- a-Ti0.50Si0.50/Si contact sample #6 with Si-site S in the film (site #5, neighbors 6 × Ti, 2 × Si): r2SCAN (our DFT code, on VASP's structure) segregation energy from the bulk -2.44 eV, shift of the electron barrier -0.00738 eV
- Si hopping along Si⁰-Si²⁺-O at a Si(001)/SiO2 interface, model B (entry 46: Si-Si 2.34 Å, Si-O-Si 150°) at +1.4% strain: PET-MAD (a learned potential) formation energy relative to the atom in crystalline Si 4.40 eV, energy change in the hop -0.858 eV
- O2 on Os(0001) at -1% strain, with oxygen at 3/4 ML: BEEF-vdW (VASP) O2 dissociation barrier 0.93 eV, O2 dissociative adsorption energy -1.83 eV, work function before O2 arrives 6.38 eV
- O adsorbed on monolayer Ni on Cu(111): HSE06 (VASP) O adsorption energy at 1/4 ML -2.41 eV, O adsorption energy from 1/4 to 1/2 ML -1.57 eV, O adsorption energy from 1/2 to 1 ML 0.511 eV, change in work function at 1/4 ML 0.63 eV
- C substituting for Si on the film side of the a-Ti0.50(Si,Ge)0.50/Si0.5Ge0.5 contact (site 6, coordinated to 4 Ti, 1 Ge and 1 Si, sample 12): DFT (r2SCAN) volume added by the dopant -11.6 Å³, energy left once the dopant is taken out -0.00012 eV, volume change left once the dopant is taken out, in size 0.16 Å³
- Σ3(111) GB in Cu with O segregated to the large-volume substitutional site in a 2-fold supercell: LDA (SIESTA, on a learned potential's structure, single-ζ) specific resistance 1.153 fΩ m²
- O2 on Pt(111) subjected to +2% strain in the presence of 1/2 ML of O adatoms: r2SCAN (our DFT code) O2 dissociation barrier 1.3 eV, O2 dissociative adsorption energy -0.622 eV, work function before O2 arrives 6.08 eV
- pathway for AlBr insertion into the H3C-SiH3 bond: CCSD(T) (Psi4, basis: jun-cc-pV(T+d)Z) insertion barrier 181.05 kJ/mol, reaction energy -64.73 kJ/mol, singlet-triplet gap of the attacker 274.21 kJ/mol
- a-Ti0.50Si0.50/Si contact with Si-site Se in the film (wide sample #4, site #4, neighbors 7 × Ti, 1 × Si): PET-MAD (a learned potential, unrelaxed) segregation energy from the bulk -1.74 eV
- GB in Ru with boundary plane (10-13): r2SCAN (VASP, on a learned potential's structure, coarse mesh) boundary energy 0.89 J/m²
- S in a void of the film (site 1, with 2 Ti, 5 Ge and 2 Si as neighbours) at a contact of amorphous Ti0.50(Si,Ge)0.50 on Si0.5Ge0.5, sample 22: PET-MAD (a learned potential, unrelaxed) segregation energy from the bulk 2.48 eV
- wide model 3 of the a-Ti0.50(Si,Ge)0.50/Si0.5Ge0.5 interface with Ga_Ge in plane 5 (site 8, first shell of 1 Ge and 3 Si): r2SCAN (VASP, relaxed) segregation energy from the bulk -0.191 eV, shift of the electron barrier 0.371 eV, volume added by the dopant -0.644 Å³
- H hopping along O-Si⁴⁺-O at a thick rough Si(001)/SiO2 interface, model A (around 45: Si-O-Si 156° and 132°) at -1.5% strain: hybrid DFT (HSE06) formation energy relative to the atom in crystalline Si 0.404 eV, migration barrier 1.09 eV
- Σ17(334) grain boundary in Mo with its roomy atom taken out and its tight atom taken out, in a 2-fold cell: PET-MAD (a learned potential) segregation energy per defect -1.04 eV, excess volume 0.312 Å
- Σ5(210) boundary in Co with B segregated interstitially at both position 1 and position 2: PET-OMATPES (a learned potential) segregation energy per defect -1.68 eV, boundary energy -2.40 J/m², excess volume 0.715 Å
- O-covered Al–Zn–Al(111) surface under a strain of -4.9%: PET-MAD (a learned potential) O adsorption energy at 1/4 ML -5.27 eV, O adsorption energy from 1/4 to 1/2 ML -5.43 eV, O adsorption energy from 1/2 to 1 ML -5.54 eV, upright O vibration at 1/4 ML 448 cm⁻¹
- roughened Si(001)–SiO2 interface with Sb migrating via Si³⁺–O–Si⁴⁺ (crossing no. 28, θ(Si–O–Si) = 163°, ε = +5.0%): hybrid DFT (HSE06) formation energy relative to the atom in crystalline Si 4.37 eV, migration barrier 0.226 eV
- O adsorbed on monolayer Rh on Ir(111) after exposure to 3 L of O2 at 400 K: PET-MAD (a learned potential) adsorption energy of the last O atoms -2.49 eV, mean O adsorption energy -2.64 eV
- O adsorbed on monolayer Pt on Ru(0001) after exposure to 1 L of O2 at 350 K: kinetic Monte Carlo on BEEF-vdW (Quantum ESPRESSO) oxygen coverage 0.00 ML
- P-doped a-Ti0.50Si0.50/Si contact sample 7 (dopant on Si site 3, layer 1, coordination: 4 Ti + 2 Si): a tunnelling model on HSE06 (VASP, unrelaxed) log10 of the contact resistivity in Ω cm² -9.20
- Σ17(410) copper grain boundary with sulfur replacing the host atom at the compact site: PET-MAD (a learned potential) segregation energy per defect -0.749 eV, boundary energy 0.501 J/m², excess volume 0.775 Å
- a-Ti0.50Si0.50/Si interface model 3 with Sn_Si in plane 3 (site 1, 4 Si in the first shell): r2SCAN (VASP, relaxed, force limit: 0.02, k points: 4, spin orbit: False) segregation energy from the bulk 0.0629 eV, shift of the electron barrier -0.0331 eV, volume added by the dopant 9.99 Å³
- Ga for Si in plane 3 (site 4, with 4 Si as neighbours) at a contact of amorphous Ti0.50Si0.50 on Si, sample 14: a tunnelling model on r2SCAN (VASP, relaxed) log10 of the contact resistivity in Ω cm² -9.10
- Σ9(221) copper bicrystal with carbon impurities occupying the boundary's interstitial positions 1 and 3 as well as its large-volume substitutional position: PET-MAD (a learned potential) segregation energy per defect -0.813 eV, boundary energy -1.16 J/m², excess volume 1.19 Å
- pathway for Al(CH3) insertion into the H3Si-PH2 bond: MP2 (PySCF) binding energy of the complex 13.48 kJ/mol, insertion barrier 44.79 kJ/mol, reaction energy -145.32 kJ/mol
- Sb for Ge in the film (site 20, with 7 Ti, 1 Ge and 1 Si as neighbours) at a contact of amorphous Ti0.50(Si,Ge)0.50 on Si0.5Ge0.5, wide sample 6: DFT (r2SCAN) volume added by the dopant 5.63 Å³, energy left once the dopant is taken out 0.0017 eV, volume change left once the dopant is taken out, in size 0.0039 Å³
- Σ5(310) GB in cobalt (second configuration) containing hydrogen and boron interstitials at sites 1 and 3 respectively: r2SCAN (our DFT code, mesh ang: 32, transmission mesh ang: 130) specific resistance 0.8952 fΩ m²
- C migration along the NH–Si⁴⁺–O path (NH replacing O) at the Si(001)/SiO2 interface (model A, around site 25, Si–O–Si angles of 148° and 114°): HSE06 (VASP, on relaxed structures) energy change in the hop 1.58 eV, migration barrier 4.39 eV
- N-decorated Σ11(113) boundary in Co (interstitial position 1): PET-OMATPES (a learned potential, grain ang: 18, relaxed ang: 12) segregation energy per defect -0.174 eV, boundary energy 0.3 J/m², excess volume 0.426 Å
- Se in a void of the film (site 1, with 5 Pt and 5 Si as neighbours) at a contact of amorphous Pt0.50Si0.50 on Si, sample 3: PET-MAD (a learned potential, unrelaxed) segregation energy from the bulk 3.04 eV
- O2 on a monolayer of Rh on Ti(0001), with oxygen at 1/4 ML: PET-MAD (a learned potential) O2 dissociation barrier 0.00 eV, O2 dissociative adsorption energy -4.98 eV
- a-Ti0.50Si0.50/Si contact with Si-site B in the film (wide sample #4, site #1, neighbors 2 × Ti, 4 × Si): HSE06 with spin–orbit coupling segregation energy from the bulk -1.35 eV, shift of the electron barrier 0.00805 eV